Relaxed structures from a DFT study of an Al vacancy near the interface of pseudomorphic Al0.25Ga0.75N on GaN(0001)

They can include metastable forms and reference structures, such as a clean host or a free molecule. Learned potentials proposed many of the starting structures, and made any amorphous part.

A periodic cell (Al19Ga140N160, charge -1), relaxed in r2SCAN:
319
Lattice="12.7344 0 0 0 11.0283 0 0 0 25.7721" pbc="T T T"
N -0.001 1.841 0.715
N 3.182 1.839 0.668
N 6.366 1.842 0.707
N 9.55 1.839 0.669
N 1.589 4.596 0.714
N 4.777 4.595 0.707
N 7.956 4.595 0.707
N 11.144 4.596 0.715
N -0.001 7.354 0.669
N 3.182 7.356 0.714
N 6.366 7.354 0.668
N 9.551 7.356 0.714
N 1.593 10.109 0.714
N 4.773 10.109 0.713
N 7.96 10.109 0.713
N 11.14 10.109 0.715
Ga 1.596 0.923 1.337
Ga 4.771 0.924 1.332
Ga 7.962 0.924 1.333
Ga 11.136 0.923 1.337
Ga -0.001 3.678 1.349
Ga 3.184 3.672 1.333
Ga 6.366 3.678 1.343
Ga 9.548 3.672 1.333
Ga 1.586 6.437 1.337
Ga 4.78 6.436 1.332
Ga 7.953 6.436 1.332
Ga 11.147 6.438 1.337
Ga -0.001 9.185 1.337
Ga 3.183 9.191 1.348
Ga 6.366 9.186 1.335
Ga 9.55 9.191 1.348
N 1.593 0.921 3.293
N 4.773 0.921 3.29
N 7.959 0.921 3.29
N 11.139 0.921 3.293
N -0.001 3.677 3.3
N 3.183 3.675 3.29
N 6.366 3.677 3.297
N 9.549 3.675 3.291
N 1.589 6.435 3.293
N 4.776 6.435 3.29
N 7.956 6.435 3.29
N 11.143 6.435 3.293
N -0.001 9.189 3.293
N 3.182 9.191 3.3
N 6.366 9.189 3.292
N 9.55 9.191 3.3
Ga -0.001 1.838 3.93
Ga 3.183 1.839 3.932
Ga 6.366 1.838 3.928
Ga 9.549 1.839 3.932
Ga 1.592 4.596 3.93
Ga 4.774 4.596 3.928
Ga 7.958 4.596 3.928
Ga 11.14 4.596 3.93
Ga -0.001 7.353 3.935
Ga 3.183 7.352 3.93
Ga 6.366 7.352 3.932
Ga 9.549 7.352 3.93
Ga 1.59 10.11 3.931
Ga 4.775 10.111 3.929
Ga 7.957 10.111 3.929
Ga 11.142 10.11 3.931
N 3.182 1.838 5.885
N 6.366 1.838 5.882
N 9.55 1.839 5.885
N 12.733 1.838 5.884
N 1.591 4.596 5.884
N 4.774 4.596 5.882
N 7.958 4.596 5.882
N 11.141 4.596 5.884
N 3.182 7.352 5.884
N 6.366 7.352 5.884
N 9.55 7.352 5.884
N 12.733 7.353 5.887
N 1.59 10.109 5.885
N 4.774 10.11 5.883
N 7.958 10.11 5.883
N 11.142 10.109 5.885
Ga 1.59 0.919 6.524
Ga 4.775 0.919 6.523
Ga 7.957 0.919 6.523
Ga 11.142 0.919 6.524
Ga 3.183 3.677 6.523
Ga 6.366 3.677 6.523
Ga 9.549 3.677 6.524
Ga 12.733 3.676 6.524
Ga 1.591 6.433 6.525
Ga 4.774 6.433 6.524
Ga 7.958 6.433 6.524
Ga 11.141 6.433 6.525
Ga 3.182 9.191 6.524
Ga 6.366 9.191 6.522
Ga 9.549 9.191 6.524
Ga 12.733 9.191 6.526
N 1.589 0.918 8.474
N 4.774 0.919 8.473
N 7.957 0.919 8.474
N 11.142 0.918 8.474
N 3.182 3.677 8.474
N 6.365 3.676 8.475
N 9.549 3.677 8.474
N 12.732 3.676 8.477
N 1.59 6.433 8.475
N 4.773 6.433 8.474
N 7.958 6.433 8.474
N 11.141 6.433 8.476
N 3.182 9.19 8.477
N 6.365 9.191 8.472
N 9.549 9.19 8.477
N 12.732 9.19 8.477
Ga 3.181 1.838 9.113
Ga 6.365 1.838 9.118
Ga 9.549 1.838 9.113
Ga 12.733 1.836 9.119
Ga 1.591 4.596 9.118
Ga 4.773 4.595 9.119
Ga 7.957 4.596 9.119
Ga 11.14 4.596 9.119
Ga 3.182 7.351 9.119
Ga 6.366 7.353 9.115
Ga 9.549 7.351 9.12
Ga 12.733 7.351 9.119
Ga 1.589 10.109 9.12
Ga 4.775 10.109 9.118
Ga 7.956 10.11 9.118
Ga 11.142 10.11 9.12
N 3.179 1.836 11.056
N 6.365 1.837 11.067
N 9.551 1.837 11.057
N 12.732 1.834 11.069
N 1.591 4.596 11.068
N 4.772 4.596 11.068
N 7.959 4.596 11.068
N 11.139 4.596 11.068
N 3.181 7.349 11.069
N 9.55 7.349 11.069
N 6.366 7.355 11.06
N 12.733 7.35 11.068
N 1.587 10.109 11.071
N 4.776 10.109 11.067
N 7.955 10.109 11.067
N 11.143 10.11 11.071
Ga 1.592 0.92 11.715
Ga 4.77 0.92 11.712
Ga 7.96 0.92 11.713
Ga 11.138 0.92 11.716
Ga 3.182 3.672 11.713
Ga 6.365 3.676 11.712
Ga 9.548 3.672 11.714
Ga 12.732 3.676 11.705
Ga 1.59 6.432 11.719
Ga 4.777 6.435 11.715
Ga 7.954 6.434 11.716
Ga 11.141 6.432 11.719
Ga 3.183 9.189 11.706
Ga 6.365 9.189 11.719
Ga 9.547 9.19 11.707
Ga 12.732 9.187 11.717
N 12.731 3.674 13.646
N 3.181 9.188 13.647
N 9.549 9.19 13.647
N 1.617 0.933 13.671
N 4.731 0.936 13.654
N 7.997 0.938 13.656
N 11.111 0.934 13.671
N 3.175 3.631 13.656
N 9.552 3.633 13.659
N 6.364 3.675 13.652
N 1.561 6.447 13.674
N 11.17 6.448 13.674
N 4.809 6.458 13.659
N 7.923 6.458 13.661
N 6.365 9.161 13.673
N 12.732 9.15 13.673
Al 3.182 1.837 14.276
Ga 6.363 1.841 14.311
Al 9.547 1.839 14.278
Ga 12.732 1.838 14.293
Ga 1.595 4.588 14.296
Ga 4.778 4.59 14.313
Ga 7.949 4.59 14.318
Ga 11.134 4.589 14.297
Ga 3.189 7.348 14.299
Ga 9.543 7.349 14.3
Al 12.733 7.347 14.281
Al 6.366 7.354 14.28
Ga 1.591 10.106 14.293
Ga 4.772 10.117 14.298
Ga 7.958 10.118 14.299
Ga 11.139 10.107 14.293
N 6.361 1.635 16.175
N 3.17 1.831 16.17
N 9.559 1.834 16.172
N 12.732 1.869 16.249
N 1.531 4.572 16.247
N 11.197 4.575 16.248
N 4.59 4.693 16.183
N 8.139 4.697 16.189
N 0 7.352 16.174
N 3.166 7.404 16.249
N 6.368 7.36 16.173
N 1.613 10.094 16.248
N 4.725 10.069 16.249
N 8.006 10.073 16.25
N 11.119 10.096 16.248
N 9.575 7.413 16.25
Ga 1.588 6.428 16.847
Ga 11.146 6.43 16.848
Ga 6.367 9.192 16.846
Ga 1.595 0.922 16.853
Ga 4.764 0.927 16.854
Ga 7.963 0.931 16.854
Ga 11.134 0.923 16.853
Ga 3.182 3.659 16.859
Ga 9.545 3.66 16.862
Al 12.731 3.665 16.856
Ga 4.788 6.438 16.857
Ga 7.954 6.443 16.858
Al 3.171 9.192 16.853
Al 9.562 9.195 16.852
Ga 12.732 9.18 16.852
N -0.001 3.673 18.748
N 3.176 9.193 18.746
N 9.557 9.195 18.746
N 1.622 0.939 18.814
N 4.732 0.933 18.813
N 8 0.934 18.813
N 11.111 0.939 18.814
N 3.171 3.635 18.816
N 9.563 3.636 18.818
N 1.557 6.451 18.81
N 4.805 6.468 18.815
N 7.932 6.469 18.816
N 11.177 6.452 18.811
N -0.001 9.152 18.812
N 6.367 9.157 18.81
N 6.37 3.687 18.973
Ga -0.001 1.844 19.416
Al 3.185 1.84 19.413
Ga 6.367 1.848 19.381
Al 9.548 1.841 19.414
Ga 1.585 4.591 19.412
Ga 4.778 4.598 19.387
Ga 7.958 4.6 19.391
Ga 11.149 4.592 19.413
Al 0 7.351 19.409
Ga 3.182 7.36 19.41
Al 6.368 7.355 19.411
Ga 9.554 7.363 19.411
Ga 1.595 10.108 19.414
Ga 4.768 10.108 19.409
Ga 7.965 10.109 19.409
Ga 11.138 10.109 19.414
N 3.181 1.839 21.307
N 9.553 1.839 21.308
N 0 7.354 21.302
N 6.367 7.355 21.305
N 0 1.878 21.377
N 6.367 1.858 21.38
N 1.554 4.578 21.375
N 4.788 4.59 21.383
N 7.947 4.591 21.386
N 11.18 4.579 21.376
N 3.178 7.395 21.374
N 9.556 7.396 21.375
N 1.622 10.093 21.376
N 4.739 10.088 21.373
N 7.994 10.088 21.373
N 11.111 10.093 21.376
Al 6.367 3.68 21.926
Ga 1.598 0.925 21.974
Ga 4.769 0.922 21.97
Ga 7.964 0.922 21.97
Ga 11.135 0.925 21.975
Al 0 3.678 21.976
Ga 3.181 3.672 21.972
Ga 9.554 3.673 21.973
Ga 1.585 6.438 21.971
Ga 4.779 6.441 21.971
Ga 7.956 6.442 21.972
Ga 11.149 6.438 21.972
Ga 0 9.184 21.973
Al 3.182 9.192 21.973
Ga 6.367 9.185 21.97
Al 9.552 9.193 21.974
N 6.367 3.678 23.846
N 1.625 0.94 23.934
N 4.737 0.94 23.933
N 7.996 0.94 23.933
N 11.108 0.94 23.935
N 3.18 3.636 23.934
N 9.553 3.636 23.936
N -0.001 3.677 23.871
N 1.556 6.455 23.933
N 4.809 6.459 23.934
N 7.924 6.459 23.935
N 11.178 6.455 23.933
N -0.001 9.151 23.933
N 3.182 9.192 23.87
N 6.367 9.153 23.932
N 9.551 9.192 23.87
Ga -0.001 1.844 24.532
Al 3.183 1.839 24.54
Ga 6.367 1.849 24.518
Al 9.551 1.839 24.54
Ga 1.588 4.595 24.531
Ga 4.783 4.593 24.518
Ga 7.951 4.593 24.518
Ga 11.146 4.595 24.532
Al 0 7.353 24.541
Ga 3.183 7.358 24.53
Al 6.367 7.355 24.539
Ga 9.551 7.358 24.531
Ga 1.595 10.108 24.531
Ga 4.771 10.109 24.529
Ga 7.962 10.109 24.53
Ga 11.139 10.108 24.532

A periodic cell (Al19Ga140N160, charge +2, net moment 1 μB), relaxed in r2SCAN:
319
Lattice="12.7344 0 0 0 11.0283 0 0 0 25.7721" pbc="T T T"
N 0.009 1.845 0.717
N 3.194 1.846 0.659
N 6.375 1.847 0.711
N 9.557 1.842 0.67
N 1.602 4.598 0.708
N 4.787 4.599 0.707
N 7.964 4.598 0.712
N 11.153 4.599 0.717
N 0.009 7.357 0.671
N 3.194 7.359 0.707
N 6.373 7.357 0.665
N 9.557 7.359 0.718
N 1.602 10.114 0.714
N 4.781 10.117 0.711
N 7.967 10.116 0.716
N 11.149 10.113 0.72
Ga 1.607 0.928 1.341
Ga 4.777 0.929 1.342
Ga 7.97 0.928 1.346
Ga 11.144 0.927 1.345
Ga 3.193 3.675 1.34
Ga 9.558 3.675 1.344
Ga 1.596 6.44 1.339
Ga 4.788 6.44 1.341
Ga 7.959 6.441 1.343
Ga 11.155 6.441 1.344
Ga 0.008 9.189 1.345
Ga 6.373 9.189 1.341
Ga 0.01 3.682 1.353
Ga 6.374 3.682 1.356
Ga 3.192 9.194 1.351
Ga 9.557 9.195 1.358
N 1.595 0.923 3.295
N 4.775 0.923 3.296
N 7.96 0.923 3.3
N 11.14 0.923 3.299
N 0 3.679 3.303
N 3.185 3.676 3.295
N 6.367 3.678 3.305
N 9.55 3.676 3.298
N 1.59 6.437 3.293
N 4.778 6.436 3.294
N 7.957 6.436 3.297
N 11.144 6.437 3.297
N 0 9.191 3.298
N 3.185 9.193 3.302
N 6.367 9.191 3.296
N 9.549 9.193 3.307
Ga 0 1.84 3.931
Ga 3.184 1.84 3.936
Ga 6.367 1.84 3.936
Ga 9.55 1.84 3.939
Ga 1.592 4.598 3.93
Ga 4.774 4.598 3.933
Ga 7.959 4.598 3.935
Ga 11.141 4.598 3.932
Ga -0.001 7.354 3.935
Ga 3.183 7.353 3.929
Ga 6.367 7.354 3.934
Ga 9.55 7.353 3.933
Ga 1.591 10.112 3.93
Ga 4.776 10.112 3.932
Ga 7.957 10.112 3.936
Ga 11.143 10.112 3.934
N 3.177 1.837 5.893
N 6.361 1.837 5.897
N 9.542 1.838 5.897
N 12.725 1.838 5.889
N 1.583 4.595 5.887
N 4.769 4.595 5.892
N 7.951 4.595 5.894
N 11.133 4.596 5.89
N 3.176 7.351 5.887
N 6.361 7.352 5.891
N 9.543 7.351 5.891
N 12.725 7.351 5.891
N 1.583 10.108 5.887
N 4.769 10.11 5.892
N 7.952 10.11 5.897
N 11.134 10.109 5.892
Ga 1.581 0.917 6.516
Ga 4.768 0.918 6.522
Ga 7.951 0.918 6.527
Ga 11.135 0.917 6.521
Ga 3.173 3.677 6.516
Ga 6.359 3.676 6.524
Ga 9.543 3.677 6.522
Ga 12.724 3.676 6.52
Ga 1.583 6.433 6.518
Ga 4.767 6.435 6.519
Ga 7.952 6.433 6.521
Ga 11.133 6.432 6.524
Ga 3.173 9.189 6.515
Ga 6.36 9.188 6.52
Ga 9.544 9.187 6.523
Ga 12.725 9.189 6.52
N 1.573 0.915 8.476
N 4.763 0.916 8.492
N 7.944 0.917 8.499
N 11.126 0.914 8.484
N 3.164 3.676 8.476
N 6.352 3.673 8.495
N 9.535 3.674 8.484
N 12.714 3.674 8.483
N 1.574 6.431 8.476
N 4.762 6.434 8.479
N 7.945 6.429 8.483
N 11.124 6.429 8.487
N 3.166 9.187 8.478
N 6.355 9.182 8.484
N 9.537 9.182 8.489
N 12.717 9.187 8.48
Ga 3.159 1.838 9.091
Ga 6.351 1.836 9.111
Ga 9.543 1.841 9.107
Ga 12.718 1.835 9.106
Ga 1.571 4.596 9.104
Ga 4.751 4.598 9.099
Ga 7.949 4.596 9.108
Ga 11.124 4.593 9.117
Ga 3.164 7.347 9.104
Ga 6.356 7.343 9.112
Ga 9.534 7.343 9.12
Ga 12.717 7.348 9.107
Ga 1.573 10.106 9.104
Ga 4.76 10.096 9.097
Ga 7.945 10.098 9.105
Ga 11.129 10.104 9.111
N 3.151 1.835 11.055
N 6.345 1.833 11.12
N 9.538 1.843 11.08
N 12.71 1.832 11.07
N 1.564 4.593 11.064
N 4.739 4.601 11.063
N 7.942 4.594 11.078
N 11.107 4.589 11.086
N 3.157 7.344 11.064
N 6.356 7.34 11.078
N 9.522 7.335 11.092
N 12.709 7.346 11.068
N 1.566 10.106 11.068
N 4.757 10.089 11.068
N 7.94 10.095 11.078
N 11.121 10.103 11.078
Ga 4.715 0.893 11.639
Ga 1.562 0.912 11.693
Ga 7.971 0.897 11.653
Ga 11.128 0.91 11.701
Ga 3.15 3.676 11.694
Ga 6.334 3.718 11.656
Ga 9.521 3.679 11.728
Ga 12.708 3.674 11.69
Ga 1.565 6.428 11.701
Ga 4.748 6.439 11.704
Ga 7.935 6.417 11.735
Ga 11.124 6.428 11.711
Ga 3.151 9.177 11.684
Ga 6.348 9.172 11.7
Ga 9.537 9.172 11.7
Ga 12.714 9.18 11.701
N 3.141 3.63 13.643
N 12.694 3.672 13.643
N 3.156 9.19 13.638
N 1.594 0.931 13.662
N 4.704 0.916 13.664
N 7.972 0.926 13.688
N 11.083 0.926 13.671
N 9.491 3.642 13.719
N 6.311 3.686 13.654
N 1.534 6.447 13.664
N 7.894 6.394 13.732
N 11.145 6.445 13.679
N 4.783 6.461 13.652
N 6.35 9.144 13.676
N 12.711 9.149 13.669
N 9.522 9.169 13.662
Ga 6.329 1.835 13.867
Al 3.141 1.85 14.241
Al 9.544 1.839 14.268
Ga 12.71 1.839 14.264
Ga 1.56 4.592 14.279
Ga 4.702 4.612 14.329
Ga 11.114 4.595 14.287
Ga 3.157 7.344 14.276
Al 6.335 7.333 14.281
Ga 9.52 7.322 14.298
Al 12.712 7.345 14.269
Ga 1.565 10.106 14.273
Ga 4.749 10.079 14.256
Ga 7.936 10.084 14.273
Ga 11.123 10.094 14.278
Ga 7.875 4.537 14.369
N 3.151 1.856 16.14
N 9.574 1.841 16.167
N 12.714 1.884 16.229
N 1.5 4.579 16.231
N 11.14 4.578 16.248
N 4.626 4.683 16.187
N 3.14 7.424 16.228
N 6.348 7.365 16.176
N 12.707 7.351 16.166
N 1.601 10.11 16.238
N 4.736 10.093 16.227
N 7.971 10.1 16.243
N 11.091 10.075 16.242
N 9.499 7.34 16.261
N 7.818 4.449 16.475
Ga 1.54 0.929 16.846
Ga 3.173 3.721 16.82
Al 12.716 3.686 16.846
Ga 1.571 6.433 16.831
Ga 4.74 6.432 16.817
Al 9.555 9.145 16.85
Al 3.135 9.174 16.841
Ga 12.726 9.171 16.848
Ga 4.457 0.788 16.932
Ga 11.181 0.894 16.857
Ga 9.597 3.644 16.912
Ga 7.881 6.435 16.915
Ga 11.136 6.434 16.861
Ga 6.351 9.175 16.868
Ga 8.226 0.81 16.952
N 6.905 3.499 17.107
N 6.593 3.699 18.495
N 0.028 3.682 18.735
N 3.2 9.216 18.727
N 9.563 9.202 18.733
N 8.035 0.936 18.815
N 11.133 0.94 18.804
N 1.648 0.953 18.793
N 4.774 0.97 18.776
N 3.214 3.647 18.779
N 9.617 3.639 18.839
N 1.575 6.463 18.791
N 4.83 6.485 18.78
N 7.948 6.487 18.843
N 11.192 6.462 18.811
N 0.014 9.162 18.801
N 6.379 9.169 18.808
Ga 4.809 4.626 19.29
Ga 0.023 1.859 19.426
Al 3.186 1.876 19.419
Ga 6.417 1.871 19.354
Ga 1.613 4.609 19.407
Ga 8.064 4.646 19.433
Ga 11.205 4.611 19.44
Al 0.021 7.362 19.414
Ga 3.193 7.369 19.406
Al 6.375 7.366 19.428
Ga 9.584 7.379 19.436
Ga 1.607 10.118 19.419
Ga 4.786 10.097 19.435
Ga 7.981 10.081 19.447
Ga 11.158 10.109 19.426
Al 9.608 1.854 19.454
N 3.206 1.846 21.286
N 9.576 1.844 21.315
N 6.393 1.903 21.298
N 4.862 4.574 21.27
N 0.02 7.362 21.296
N 6.386 7.37 21.302
N 0.022 1.884 21.37
N 1.588 4.585 21.357
N 7.956 4.586 21.356
N 11.205 4.588 21.381
N 3.205 7.4 21.355
N 9.573 7.404 21.379
N 1.642 10.101 21.364
N 4.761 10.109 21.365
N 8.008 10.101 21.377
N 11.127 10.098 21.371
Ga 3.222 3.685 21.948
Ga 1.619 0.93 21.984
Ga 4.793 0.944 21.967
Ga 7.984 0.938 21.978
Ga 11.164 0.926 21.996
Al 0.031 3.686 21.986
Al 6.394 3.691 21.958
Ga 9.583 3.679 21.994
Ga 1.606 6.447 21.977
Ga 4.803 6.436 21.953
Ga 7.971 6.455 21.986
Ga 11.174 6.45 21.992
Ga 0.019 9.189 21.985
Al 3.198 9.198 21.979
Ga 6.381 9.192 21.994
Al 9.572 9.201 21.995
N 6.383 3.683 23.843
N 1.645 0.948 23.928
N 11.124 0.946 23.937
N 4.762 0.952 23.911
N 8.003 0.951 23.921
N 3.209 3.647 23.901
N 9.567 3.645 23.933
N 0.02 3.683 23.869
N 1.573 6.461 23.924
N 4.825 6.452 23.906
N 7.938 6.46 23.928
N 11.192 6.462 23.936
N 0.015 9.158 23.931
N 3.2 9.198 23.862
N 6.379 9.159 23.933
N 9.563 9.2 23.875
Al 9.564 1.845 24.549
Ga 0.018 1.851 24.545
Al 3.202 1.85 24.536
Ga 6.381 1.855 24.54
Ga 1.61 4.6 24.532
Ga 4.797 4.599 24.533
Ga 7.968 4.599 24.539
Ga 11.166 4.601 24.544
Ga 3.201 7.361 24.532
Al 6.377 7.356 24.543
Ga 9.565 7.364 24.546
Ga 1.611 10.114 24.541
Ga 4.784 10.118 24.538
Ga 7.975 10.117 24.544
Ga 11.154 10.113 24.548
Al 0.016 7.36 24.55

A periodic cell (Al19Ga140N160, charge +1, net moment 2 μB), relaxed in r2SCAN:
319
Lattice="12.7344 0 0 0 11.0283 0 0 0 25.7721" pbc="T T T"
N 0 1.828 0.712
N 3.184 1.827 0.665
N 6.366 1.829 0.708
N 9.549 1.828 0.66
N 1.591 4.581 0.708
N 4.778 4.58 0.706
N 7.955 4.581 0.703
N 11.142 4.58 0.704
N 0 7.339 0.665
N 3.185 7.34 0.709
N 6.367 7.336 0.657
N 9.547 7.339 0.703
N 1.594 10.095 0.713
N 4.774 10.095 0.712
N 7.959 10.095 0.71
N 11.14 10.095 0.712
Ga 1.597 0.911 1.34
Ga 4.77 0.91 1.339
Ga 7.964 0.911 1.337
Ga 11.135 0.911 1.337
Ga 3.184 3.659 1.339
Ga 9.549 3.659 1.337
Ga 12.733 3.665 1.348
Ga 1.586 6.424 1.338
Ga 4.782 6.423 1.338
Ga 7.952 6.423 1.337
Ga 11.145 6.423 1.334
Ga -0.001 9.172 1.34
Ga 6.367 9.169 1.337
Ga 9.549 9.176 1.348
Ga 6.367 3.664 1.35
Ga 3.183 9.177 1.351
N 1.593 0.917 3.295
N 4.773 0.917 3.294
N 7.959 0.917 3.292
N 11.139 0.917 3.293
N -0.001 3.673 3.3
N 3.184 3.671 3.294
N 6.366 3.673 3.301
N 9.549 3.671 3.292
N 1.59 6.43 3.293
N 4.777 6.43 3.293
N 7.955 6.43 3.292
N 11.142 6.431 3.29
N -0.001 9.185 3.295
N 3.183 9.186 3.302
N 6.366 9.183 3.292
N 9.549 9.186 3.299
Ga 3.184 1.835 3.937
Ga 6.367 1.834 3.933
Ga 9.549 1.836 3.935
Ga 12.733 1.834 3.931
Ga 1.592 4.593 3.932
Ga 4.774 4.593 3.934
Ga 7.959 4.593 3.932
Ga 11.14 4.593 3.93
Ga 3.183 7.348 3.933
Ga 6.367 7.35 3.937
Ga 9.549 7.349 3.931
Ga 12.733 7.349 3.933
Ga 1.59 10.107 3.933
Ga 4.776 10.107 3.932
Ga 7.957 10.107 3.931
Ga 11.141 10.107 3.931
N 3.184 1.844 5.893
N 6.366 1.844 5.89
N 9.548 1.844 5.891
N 12.733 1.843 5.889
N 1.592 4.6 5.89
N 4.774 4.601 5.891
N 7.958 4.601 5.889
N 11.14 4.6 5.887
N -0.001 7.357 5.888
N 3.183 7.358 5.89
N 6.366 7.359 5.893
N 9.549 7.358 5.888
N 1.591 10.116 5.89
N 4.776 10.117 5.89
N 7.957 10.117 5.888
N 11.141 10.115 5.888
Ga 1.59 0.926 6.525
Ga 4.776 0.926 6.528
Ga 7.957 0.926 6.527
Ga 11.14 0.925 6.525
Ga 3.183 3.682 6.527
Ga 6.367 3.682 6.526
Ga 9.549 3.682 6.526
Ga 12.732 3.682 6.522
Ga 1.59 6.439 6.522
Ga 4.774 6.439 6.525
Ga 7.959 6.439 6.524
Ga 11.14 6.439 6.521
Ga 3.184 9.198 6.525
Ga 6.367 9.2 6.527
Ga 9.548 9.198 6.524
Ga 12.732 9.197 6.522
N 1.592 0.935 8.485
N 4.777 0.936 8.489
N 7.954 0.936 8.486
N 11.139 0.934 8.482
N 3.184 3.689 8.489
N 6.366 3.691 8.489
N 9.548 3.689 8.484
N 12.733 3.69 8.482
N 1.59 6.448 8.48
N 4.774 6.447 8.486
N 7.958 6.447 8.482
N 11.139 6.448 8.477
N 3.185 9.208 8.487
N 6.367 9.21 8.487
N 9.546 9.208 8.485
N 12.732 9.205 8.479
Ga 3.185 1.85 9.119
Ga 6.367 1.855 9.126
Ga 9.546 1.851 9.12
Ga 12.731 1.851 9.114
Ga 1.59 4.611 9.111
Ga 4.776 4.611 9.116
Ga 7.96 4.611 9.119
Ga 11.139 4.611 9.112
Ga 3.18 7.369 9.11
Ga 6.369 7.371 9.109
Ga 9.55 7.369 9.113
Ga 12.73 7.367 9.109
Ga 1.587 10.125 9.114
Ga 4.777 10.13 9.123
Ga 7.957 10.132 9.125
Ga 11.141 10.125 9.115
N 3.189 1.856 11.086
N 6.365 1.87 11.095
N 9.541 1.854 11.079
N 12.732 1.855 11.074
N 1.594 4.617 11.075
N 4.775 4.621 11.09
N 7.959 4.619 11.081
N 11.139 4.619 11.069
N 3.179 7.377 11.073
N 6.367 7.382 11.067
N 9.55 7.378 11.07
N 12.731 7.373 11.065
N 1.586 10.133 11.074
N 4.779 10.145 11.089
N 7.953 10.148 11.09
N 11.143 10.132 11.074
Ga 1.588 0.94 11.709
Ga 11.136 0.94 11.711
Ga 4.785 0.951 11.737
Ga 7.95 0.955 11.742
Ga 3.179 3.695 11.693
Ga 6.375 3.707 11.713
Ga 9.553 3.695 11.714
Ga 12.728 3.696 11.694
Ga 1.583 6.457 11.7
Ga 4.776 6.471 11.68
Ga 7.961 6.461 11.708
Ga 11.139 6.456 11.707
Ga 3.181 9.221 11.694
Ga 6.369 9.217 11.714
Ga 9.548 9.217 11.703
Ga 12.729 9.209 11.707
N 0.004 3.697 13.642
N 3.186 9.227 13.648
N 1.627 0.962 13.674
N 4.77 0.984 13.724
N 7.952 0.999 13.733
N 11.107 0.96 13.674
N 3.185 3.666 13.687
N 6.359 3.741 13.701
N 9.558 3.657 13.659
N 1.558 6.474 13.666
N 4.799 6.5 13.668
N 7.927 6.493 13.652
N 11.168 6.476 13.667
N 6.367 9.189 13.68
N 9.541 9.232 13.652
N 12.732 9.178 13.671
Ga 4.761 4.655 14.188
Al 3.184 1.854 14.276
Al 9.552 1.872 14.286
Ga 12.73 1.861 14.28
Ga 1.579 4.623 14.276
Ga 7.992 4.645 14.343
Ga 11.14 4.617 14.286
Ga 3.165 7.391 14.267
Al 6.384 7.384 14.259
Ga 9.546 7.385 14.287
Al 12.726 7.374 14.268
Ga 1.585 10.132 14.281
Ga 4.781 10.137 14.288
Ga 11.14 10.134 14.288
Ga 7.954 10.152 14.3
Ga 6.356 1.944 14.375
N 3.193 1.845 16.172
N 0.011 1.884 16.239
N 9.565 1.851 16.178
N 1.591 4.587 16.235
N 11.236 4.593 16.235
N 8.113 4.683 16.2
N 0.008 7.364 16.162
N 3.172 7.405 16.226
N 6.369 7.359 16.153
N 9.569 7.449 16.237
N 1.626 10.102 16.241
N 4.748 10.1 16.249
N 11.12 10.115 16.246
N 7.974 10.147 16.262
N 6.329 2.003 16.487
Al 0.014 3.678 16.844
Ga 9.571 3.703 16.819
Ga 1.577 6.445 16.843
Ga 7.983 6.427 16.818
Ga 11.142 6.448 16.829
Ga 4.779 6.522 16.824
Al 3.176 9.203 16.844
Al 9.557 9.221 16.845
Ga 12.729 9.188 16.846
Ga 1.579 0.92 16.853
Ga 4.716 0.89 16.904
Ga 11.147 0.936 16.852
Ga 8.012 0.971 16.915
Ga 3.154 3.634 16.86
Ga 6.378 9.198 16.857
N 5.955 3.252 17.133
N 6.298 3.453 18.513
N 0.011 3.655 18.733
N 3.181 9.15 18.73
N 9.556 9.166 18.736
N 1.626 0.914 18.803
N 4.717 0.871 18.835
N 8.017 0.889 18.847
N 11.12 0.917 18.807
N 3.182 3.606 18.783
N 9.573 3.597 18.785
N 1.557 6.429 18.794
N 4.817 6.391 18.753
N 7.921 6.418 18.782
N 11.177 6.433 18.791
N 0.002 9.133 18.8
N 6.367 9.117 18.805
Ga 7.972 4.543 19.28
Ga 6.368 1.707 19.435
Ga 0.002 1.825 19.418
Al 3.176 1.798 19.425
Al 9.571 1.813 19.424
Ga 4.781 4.535 19.354
Ga 1.578 4.578 19.412
Ga 11.154 4.575 19.401
Ga 3.174 7.321 19.404
Al 6.38 7.313 19.392
Ga 9.555 7.329 19.399
Al 12.729 7.334 19.404
Ga 4.76 10.043 19.431
Ga 1.595 10.079 19.415
Ga 7.978 10.054 19.427
Ga 11.141 10.085 19.415
N 3.182 1.813 21.3
N 9.556 1.808 21.303
N 4.823 4.534 21.305
N 7.9 4.525 21.269
N 0.002 7.328 21.29
N 6.36 7.32 21.274
N 6.365 1.838 21.36
N 0.003 1.852 21.368
N 1.564 4.551 21.358
N 11.175 4.552 21.356
N 3.19 7.356 21.351
N 9.546 7.358 21.355
N 1.628 10.064 21.366
N 4.742 10.054 21.375
N 7.99 10.055 21.374
N 11.109 10.064 21.368
Ga 9.541 3.646 21.945
Ga 7.947 6.391 21.934
Ga 1.595 0.896 21.981
Ga 4.761 0.888 21.982
Ga 7.975 0.889 21.979
Ga 11.14 0.896 21.981
Ga 3.188 3.643 21.965
Al 6.37 3.641 21.954
Al 12.732 3.652 21.973
Ga 1.583 6.412 21.972
Ga 4.786 6.399 21.956
Ga 11.148 6.412 21.968
Ga 6.367 9.146 21.978
Ga -0.001 9.157 21.976
Al 3.182 9.158 21.978
Al 9.552 9.157 21.976
N 6.367 3.654 23.842
N 1.627 0.918 23.93
N 4.74 0.916 23.927
N 7.992 0.917 23.926
N 11.108 0.919 23.93
N 3.188 3.617 23.915
N 9.543 3.62 23.904
N 0 3.657 23.861
N 1.557 6.433 23.922
N 4.81 6.424 23.908
N 7.921 6.422 23.896
N 11.177 6.434 23.92
N 0 9.13 23.927
N 6.366 9.123 23.926
N 3.182 9.165 23.864
N 9.55 9.167 23.864
Ga 0 1.824 24.536
Al 3.184 1.819 24.541
Ga 6.367 1.823 24.531
Al 9.55 1.822 24.535
Ga 1.588 4.574 24.531
Ga 4.782 4.57 24.53
Ga 7.953 4.571 24.526
Ga 11.142 4.574 24.525
Al -0.001 7.333 24.541
Ga 3.185 7.332 24.531
Al 6.369 7.324 24.531
Ga 9.546 7.331 24.523
Ga 1.595 10.085 24.537
Ga 4.771 10.082 24.535
Ga 7.963 10.083 24.534
Ga 11.138 10.086 24.536
